First-principles data

According to r2SCAN, TaIrPd₂ [Amm2] has an average Bader charge of Ta of 1.68 e, an average Bader charge of Ir of -0.80 e and an average Bader charge of Pd of -0.44 e.

At the r2SCAN level, NiNb₄C₂S₄ [P2/m] shows an average Bader charge of Ni of 0.78 e, an average Bader charge of Nb of 1.72 e, an average Bader charge of C of -1.90 e and an average Bader charge of S of -0.97 e.

According to r2SCAN+U, Na₂CuNiF₆ [P2₁/c] has an average Bader charge of Na of 0.91 e, an average Bader charge of Cu of 1.44 e, an average Bader charge of Ni of 1.49 e and an average Bader charge of F of -0.79 e.

According to r2SCAN, CaYAgSe₃ [C2/m] has an average Bader charge of Ag of 0.25 e, an average Bader charge of Ca of 1.54 e, an average Bader charge of Y of 1.96 e and an average Bader charge of Se of -1.25 e.

At the r2SCAN level, V₃Rh₃Pd₂ [Immm] shows an average Bader charge of V of 1.10 e, an average Bader charge of Rh of -0.80 e and an average Bader charge of Pd of -0.46 e.

According to r2SCAN, TaNiRuPt [Pmmm] has an average Bader charge of Ta of 1.57 e, an average Bader charge of Ni of -0.06 e, an average Bader charge of Ru of -0.43 e and an average Bader charge of Pt of -1.07 e.

At the r2SCAN+U level, Zn₂NiMn₃O₈ [C2/m] shows an average Bader charge of Zn of 1.35 e, an average Bader charge of Ni of 1.31 e, an average Bader charge of Mn of 1.89 e and an average Bader charge of O of -1.21 e.

At the r2SCAN level, SrCa₂TeO₆ [P2₁/c] shows an average Bader charge of Sr of 1.61 e, an average Bader charge of Ca of 1.61 e, an average Bader charge of Te of 3.42 e and an average Bader charge of O of -1.37 e.

According to r2SCAN, Cs₂Zn₃O₄ [Ibam] has an average Bader charge of Cs of 0.82 e, an average Bader charge of Zn of 1.20 e and an average Bader charge of O of -1.31 e.

According to r2SCAN+rVV10, IrWSe₄ [Cm] has an average Bader charge of Ir of 0.14 e, an average Bader charge of W of 1.38 e and an average Bader charge of Se of -0.38 e.

According to r2SCAN, MgAg₄Zn₂Ga₂ [C2/m] has an average Bader charge of Mg of 1.58 e, an average Bader charge of Ag of -0.37 e, an average Bader charge of Zn of 0.16 e and an average Bader charge of Ga of -0.21 e.

According to r2SCAN, YCoSn [P6̄2m] has an average Bader charge of Y of 1.57 e, an average Bader charge of Co of -0.94 e and an average Bader charge of Sn of -0.63 e.

According to r2SCAN+rVV10, Cs₂Ca₂US₆ [C2/m] has an average Bader charge of Cs of 0.82 e, an average Bader charge of Ca of 1.51 e, an average Bader charge of U of 2.21 e and an average Bader charge of S of -1.15 e.

At the r2SCAN+rVV10 level, palladium diselenide (PdSe₂) [R3̄m] shows an average Bader charge of Pd of 0.32 e and an average Bader charge of Se of -0.16 e.

At the r2SCAN level, Ti₄Ir₂Pd₃ [C2/m] shows an average Bader charge of Ti of 1.47 e, an average Bader charge of Ir of -1.64 e and an average Bader charge of Pd of -0.87 e.

According to r2SCAN+rVV10, La₆P₂NSe₃ [C2/m] has an average Bader charge of La of 1.63 e, an average Bader charge of P of -1.85 e, an average Bader charge of N of -1.88 e and an average Bader charge of Se of -1.40 e.

According to r2SCAN+rVV10, SnGe3Se4 [Pmn21] has an average Bader charge of Sn of 0.89 e, an average Bader charge of Ge of 0.67 e and an average Bader charge of Se of -0.73 e.

According to r2SCAN+rVV10, KCe3S6 [P21/m] has an average Bader charge of K of 0.83 e, an average Bader charge of Ce of 1.96 e and an average Bader charge of S of -1.12 e.

According to r2SCAN+rVV10, C₁₀H₂₈Cl₄P₄Si [P1̄] has an average Bader charge of Si of 2.68 e, an average Bader charge of C of -0.78 e, an average Bader charge of P of 1.61 e, an average Bader charge of H of 0.06 e and an average Bader charge of Cl of -0.76 e.

According to r2SCAN, calcium orthogermanate (Ca₂GeO₄) [Fddd] has an average Bader charge of Ca of 1.61 e, an average Bader charge of Ge of 2.39 e and an average Bader charge of O of -1.40 e.

At the r2SCAN level, ZrNb₂AlB₈ [P6/mmm] shows an average Bader charge of Zr of 1.56 e, an average Bader charge of Nb of 1.39 e, an average Bader charge of Al of 2.33 e and an average Bader charge of B of -0.83 e.

According to r2SCAN+U, BaCeCl4 [C2/c] has an average Bader charge of Ba of 1.63 e, an average Bader charge of Ce of 1.55 e and an average Bader charge of Cl of -0.80 e.

According to r2SCAN, W2N3 [Cm] has an average Bader charge of W of 2.07 e and an average Bader charge of N of -1.38 e.

At the r2SCAN+U+rVV10 level, Fe(OH)Br [C2/m] shows an average Bader charge of Fe of 1.40 e, an average Bader charge of O of -1.31 e, an average Bader charge of H of 0.59 e and an average Bader charge of Br of -0.68 e.